First-principles data

amorphous InGaZnO4 with a low mass density of 5.24 g cm⁻³, Ga atom (bonded to 4 O; 3.57 Å from the defect) at interstitial H (charge -1; as a hydroxyl; nearest metals Ga at 2.4 Å, Zn at 2.5 Å, Ga at 3.1 Å, Ga at 3.6 Å and Zn at 3.6 Å) | HSE06 on r2SCAN geometries (remark: such values missed their lab check; a learned potential made the glass; it may ionize in a larger cell; metals trap two of the electrons, and in HSE06 such forms are almost never as stable as charge +1; includes a lasting rearrangement of the glass) | C_Q (e²qQ/h) of ⁷¹Ga: 19.8 MHz